{"compound": "monoclinic HfO2", "system": "carbon–lutetium defect pair (C_O–Lu_Hf), energetically preferred configuration in each charge state", "method": "r2SCAN", "remark": "the supercell may bias an open shell's anisotropy; not checked against measurements", "lowest principal value of the elastic dipole tensor for q = +2, EF = E_VBM (positive = expansive) [eV]": -3.3, "intermediate principal double-force moment of the defect (elastic dipole, positive = expansive), charge +2, Fermi level at the top of the valence band [eV]": 7.6, "most positive principal value of the elastic dipole tensor for charge state +2, Fermi level pinned at the VBM (positive for an expansive defect) [eV]": 9.4}
{"compound": "diamond cubic Si", "space_group": "Fd-3m", "system": "Au on Si's site next to C on Si's site, in its lowest form at each charge", "method": "HSE06", "lowest principal value of the elastic dipole tensor for q = +1, EF = E_VBM (positive = expansive) [eV]": -20.3, "intermediate principal double-force moment of the defect (elastic dipole, positive = expansive), charge +1, Fermi level at the top of the valence band [eV]": -20.3, "most positive principal value of the elastic dipole tensor for charge state +1, Fermi level pinned at the VBM (positive for an expansive defect) [eV]": 0.4}
{"compound": "zincite (ZnO)", "system": "osmium at the zinc position, energetically preferred configuration in each charge state", "method": "r2SCAN", "remark": "not checked against measurements", "lowest principal value of the elastic dipole tensor for q = +3, EF = E_VBM (positive = expansive) [eV]": 12.9, "intermediate principal double-force moment of the defect (elastic dipole, positive = expansive), charge +3, Fermi level at the top of the valence band [eV]": 19.0, "most positive principal value of the elastic dipole tensor for charge state +3, Fermi level pinned at the VBM (positive for an expansive defect) [eV]": 19.5}
{"compound": "theta-Al2O3", "space_group": "C2/m", "system": "Hf on Al's site next to a vacancy of O, in its lowest form at each charge", "method": "DD-r²SCAN", "remark": "not checked against measurements", "lowest principal value of the elastic dipole tensor for q = -1, EF = E_VBM (positive = expansive) [eV]": 5.9, "intermediate principal double-force moment of the defect (elastic dipole, positive = expansive), charge -1, Fermi level at the top of the valence band [eV]": 6.8, "most positive principal value of the elastic dipole tensor for charge state -1, Fermi level pinned at the VBM (positive for an expansive defect) [eV]": 22.2}